Calculated properties

We ran optB88-vdW//rev-vdW-DF2 on MoO2I2* → MoOI2* + O* on Mo(321) (remark: this method puts whole depositions too far uphill; a bond is so stretched that an adsorbate may be little more than its pieces) and found that its reaction energy (each species adsorbed separately) is -0.67 eV.

We ran optB88-vdW//r2SCAN+rVV10 on the reaction [C2H5O]* + MoOCl4 → Cl* + [C2H5O]MoOCl3 at a full inhibitor layer of ethanol (bound by EtOH → C2H5O* + ½ H2; 6.7 per nm²) on clean tungsten (110) surface (surface cell area 1.48 nm²) (remark: not checked against measurements; other bonds change too) and found that its reaction energy (from the separated reactants to the adsorbed products) is -1.81 eV and its reaction energy (from the separated reactants to the separated products) is -0.30 eV.

When the surface step HCHO(ads) → CH2(ads) + O(ads) on CsCl-structured RuSi(110) with mixed Ru/Si termination is calculated with RPBE//rev-vdW-DF2 (remark: not checked against measurements), the reaction energy (each species adsorbed separately) is 0.07 eV.

When the reaction Cl* + H* → HCl(g) (recombinative desorption) at an adatom and the nearest rest atom (N-H and Ga-Cl) on GaN(0001)-2x2 (N adatoms, otherwise H-covered) (1.05 nm² supercell) is calculated with r2SCAN+rVV10 (remark: not checked against measurements), the reaction energy (to the separated products) is 4.60 eV.

When the reaction Ru(tmm)(CO)3 → Ru(tmm)(CO)2* + CO* (Ru(tmm)(CO)3 = tricarbonyl(trimethylenemethane)ruthenium) at a full inhibitor layer of methanethiol (bound by MeSH → CH3S* + ½ H2; 6.2 per nm²), less one molecule per cell, on bare TiN(100) (1.78 nm² cell) is calculated with r2SCAN+rVV10 (remark: not checked against measurements; other bonds change too), the reaction energy (from the separated reactants to the adsorbed products) is 0.76 eV.

When the decomposition of CH3CHNCH3* to CH3CNCH3* and H* on the Sc/Si-terminated (010) surface of ScSi indexed with c < a < b is calculated with rev-vdW-DF2 (remark: not checked against measurements; the program warned about an electronic state), the reaction energy (each species adsorbed separately) is 0.00 eV.

We ran rev-vdW-DF2 on the reaction B2* → 2 B* on Al-terminated Al3Ti(110) (remark: not checked against measurements; the surface itself rearranges) and found that its reaction energy (each species adsorbed separately) is 1.83 eV.

When the reaction Si-H* + MoCl5 → Si-MoCl4* + HCl on Si(100)-(2×1):H with one H per dimer atom (surface cell area 1.18 nm²) is calculated with optB88-vdW//r2SCAN+rVV10 (remark: not checked against measurements), the reaction energy (from the separated reactants to the adsorbed products) is -0.54 eV, the reaction energy (from the separated reactants to the separated products) is -0.35 eV and the desorption energy of the gaseous product is 0.19 eV.

When the reaction O-H* + (O)2MoCl3* → (O)3MoCl2* + HCl (later ligand exchange; following O-H* + MoCl5 → O-MoCl4* + HCl and then O-H* + O-MoCl4* → (O)2MoCl3* + HCl; the grafted Mo is bonded to two O and one OH of the surface) on hydroxylated α-Al2O3(0001) surface (15.3 bridging OH nm⁻²) (1.37 nm² supercell) is calculated with r2SCAN+rVV10 (remark: not checked against measurements; the initial surface has a lower form), the reaction energy (to the separated products) is 0.84 eV and the reaction energy (to the adsorbed products, before desorption) is 0.36 eV.

When the reaction chd* → cyclo[CH2CHCHCHCHCH]* + H* on Si-terminated tetragonal WSi2(112) (chd: 1,3-cyclohexadiene) is calculated with RPBE//rev-vdW-DF2 (remark: not checked against measurements), the reaction energy (each species adsorbed separately) is 0.09 eV.

When the reaction Al-O + H2O → Al-OH + H-O of one molecule with one Al-O bond in Zr2Al2O7 (amorphous) (avg. over 3 typical bond sites) is calculated with PBE0-D3(BJ) on r2SCAN+rVV10 geometries (remark: the same calculation in r2SCAN+rVV10 missed its lab check on reaction energies; a learned potential made the glass; the search is unsure in glasses with a metal; many such bonds gave no path; at some sites the attacked bond doesn't fully break), the reaction energy (from the free gas and the empty glass, negative if favourable) is 0.62 eV.

We ran rev-vdW-DF2 on the reaction cyclo[C(C)CHCHCHCH]* → cyclo[C(C)CCHCHCH]* + H* on Ru(0001) (remark: not checked against measurements) and found that its reaction energy (each species adsorbed separately) is 0.26 eV.

When the reaction O-H* + Ru(PhEt)(Et-chd) → O-Ru(Et-chd)(PhEt·H)* (Ru(PhEt)(Et-chd) = (1-ethyl-1,4-cyclohexadiene)(ethylbenzene)ruthenium) on OH-terminated amorphous SiO2 (4.1 OH nm⁻²) (surface cell area 1.45 nm²) is calculated with optB88-vdW//r2SCAN+rVV10 (remark: not checked against measurements; one patch of a glass that a learned potential made; the slab has a lower form), the reaction energy (from the separated reactants to the adsorbed products) is -1.27 eV.

We ran rev-vdW-DF2 on the decomposition SiCl2* → SiCl* + Cl* over MnP-structured RhSi (011), Si termination, axes b < a < c (remark: not checked against measurements) and found that its reaction energy (each species adsorbed separately) is -0.04 eV.

We ran optB88-vdW//r2SCAN+rVV10 on the reaction Ru(CO)3(tmm·H)* + H2 → Ru(CO)2(tmm·H)(H2)* + CO on amorphous Ta2O5 substrate (OH density 4.7/nm²) after the Ru(tmm)(CO)3 precursor chemisorbs on O-H* without ligand loss to give O-Ru(CO)3(tmm·H)* (surface cell area 1.27 nm²) (remark: not checked against measurements; one patch of a glass that a learned potential made; the slab has a lower form) and found that its reaction energy (from the separated reactants to the adsorbed products) is 0.73 eV, its reaction energy (from the separated reactants to the separated products) is 1.04 eV and its desorption energy of the gaseous product is 0.31 eV.

We ran rev-vdW-DF2 on CH3C(N)NH2* → CH3C(N)NH* + H* on Al/Co-terminated CoAl(110) (remark: not checked against measurements) and found that its reaction energy (each species adsorbed separately) is -0.33 eV.